First-principles data

Within DFT (PBEsol), A15 AlV3 (NSP calculation) is found to have an electronic DOS in a window of about ±0.2 eV centered on the Fermi energy of 1.952 states/eV per atom. Within r2SCAN meta-GGA, CuZrSiAs [P4/nmm, #129] is found to have an electronic DOS in a window of about ±0.2 eV centered on the Fermi energy of 0.161 states/eV per atom.